At the r2SCAN+rVV10 level, F on As's site in Al2SbAs in P-4m2 (an ordered alloy) shows a distance from the F atom to its nearest neighbour, Al (charge +2) of 1.88 Å, a displacement of the F atom from the lattice site (charge +2) of 1.10 Å, a distance from the F atom to its nearest neighbour, Al (charge 0) of 1.87 Å and a displacement of the F atom from the lattice site (charge 0) of 1.36 Å.